Computed values

| crystal | system | method | remark | common logarithm of the reaction probability per surface collision from the gas phase at 300 °C, layer blocking not included |
|---|---|---|---|---|
| N2H4* dissociation to 2 NH2* on Mo(321) pre-covered with 6.3 Br atoms/nm² | 1.11 nm² surface supercell | harmonic transition-state theory on RPBE//rev-vdW-DF2 | any barrier to entering the layer is left out | -5.4 |